{"compound": "amorphous InGaZnO4 (a-InGaZnO4)", "system": "O atom (bonded to 2 In and 2 Ga; 3.31 Å from the defect) at an O vacancy (charge 0; the missing O was bonded to 2 In, 1 Ga and 1 Zn; nearest metals In at 2.1 Å, Zn at 2.2 Å, In at 2.3 Å, Ga at 2.4 Å and Zn at 3.3 Å)", "method": "HSE06 on r2SCAN geometries", "remark": "such values missed their lab check; a learned potential made the glass", "nuclear quadrupole coupling constant C_Q of ¹⁷O [MHz]": -2.97}